r²SCAN+rVV10 run on BaTcI6 (barium technetium iodide) (R-3m) finished: calculated band gap = 0.7 eV
HSE06 hybrid DFT run on rubidium hexafluorozirconate (P-3m1) finished: calculated band gap = 9.1 eV
r2SCAN meta-GGA run on ZrBe2 (I41/amd) finished: calculated band gap = 0.0 eV
HSE06 hybrid DFT run on TlGaMo2O8 (thallium gallium molybdenum oxide) (P-3m1) finished: calculated band gap = 5.3 eV
PBE0 run on RbAgF4 (rubidium silver fluoride) (P42/m) finished: calculated band gap = 5.1 eV
r²SCAN+rVV10 run on Na2PbBr4 (sodium lead bromide) (Fd-3m) finished: calculated band gap = 3.6 eV
HSE06 hybrid DFT run on CsZn2InF6 (Fm-3m) finished: calculated band gap = 4.5 eV
r²SCANh run on dipotassium dicarbonate (C2) finished: calculated band gap = 6.6 eV
r2SCAN meta-GGA run on intermetallic Y3Pt2HgPb3 (I-4m2), NM calculation finished: calculated band gap = 0.0 eV
r2SCAN meta-GGA run on Ruddlesden-Popper K3Ni2F7 finished: calculated band gap = 3.4 eV
DD-RSH-CAM with spin-orbit coupling run on potassium tetrathioarsenate (I-43m) finished: calculated band gap = 4.7 eV
G0W0 with spin-orbit coupling run on Sr2HgF6 (strontium mercury fluoride) (I4/mmm) finished: calculated band gap = 5.7 eV
HSE06 hybrid DFT run on LiTl2AlCl6 (lithium thallium aluminum chloride) (Fm-3m) finished: calculated band gap = 5.2 eV
r2SCAN meta-GGA run on lithium aluminum tetrafluoride (C2221) finished: calculated band gap = 8.6 eV
r²SCAN+U run on vanadium tribromide (P-1) finished: calculated band gap = 1.1 eV
HSE06 hybrid DFT run on HgZr5Se4 (mercury zirconium selenide) (R3m) finished: calculated band gap = 0.0 eV